Computed values

1. SnGeSb₂Se₅ in R3m, No. 160: rev-vdW-DF2 density 5.706 g/cm³, mean distance to the nearest neighbour 2.796 Å, lattice constant a 4.045 Å, lattice constant c 51.12 Å, mean distance from the Se site to its first shell of neighbours 2.889 Å
2. spinel CdIn₂Se₄ in Fd-3m, No. 227: DFT-PBE density 5.681 g/cm³, mean distance to the nearest neighbour 2.714 Å, lattice constant a 11.54 Å, mean distance from the In site to its 6 nearest neighbours 2.782 Å; vs expt.: CdIn2Se4 (tetragonal pseudocubic, P-42m): density 5.54 g/cm³
3. Cr3Si-type Nb₃Sb, -2.4% equibiaxial strain in (001): DFT (LDA) density 9.751 g/cm³, mean distance to the nearest neighbour 2.632 Å, shortest distance from Nb to its first shell of neighbours 2.520 Å, longest distance from Nb to its first shell of neighbours 3.204 Å, strain normal to the (001) plane 1.690 %; vs expt.: unstrained Nb3Sb (β-W, Pm-3n): density 9.126 g/cm³
4. Pb3N2P2 in Pm: DFT-PBE density 7.175 g/cm³, mean distance to the nearest neighbour 2.341 Å, lattice constant a 8.941 Å, lattice constant b 3.772 Å, lattice constant c 10.21 Å, β of the conventional cell 107.0 °
5. SbNbO₄ in Cmmm, No. 65: DFT-PBEsol density 5.841 g/cm³, mean distance to the nearest neighbour 2.023 Å, lattice constant a 7.008 Å, lattice constant b 7.123 Å, lattice constant c 3.174 Å, mean distance from the Sb site to its 6 nearest neighbours 2.243 Å; vs expt.: SbNbO4 (stibiocolumbite, Pna21): density 5.68 g/cm³ (calculated from unit cell, X-ray)
6. ordered Sc₀.₅In₀.₅N in P-3m1, No. 164: DFT-PBEsol density 6.584 g/cm³, mean distance to the nearest neighbour 2.270 Å, lattice constant a 3.229 Å, lattice constant c 15.73 Å
7. Ta₃CrC₂ in P6₃/mmc, No. 194: DFT-PBEsol density 13.74 g/cm³, mean distance to the nearest neighbour 2.268 Å, lattice constant a 3.077 Å, lattice constant c 18.24 Å, mean distance from the Cr site to its 12 nearest neighbours 2.864 Å
8. ordered CuIn₀.₅Al₀.₅O₂ in P-3m1, No. 164: DFT-PBE density 5.668 g/cm³, mean distance to the nearest neighbour 1.916 Å, lattice constant a 3.110 Å, lattice constant c 11.64 Å, mean distance from the In site to its 6 nearest neighbours 2.154 Å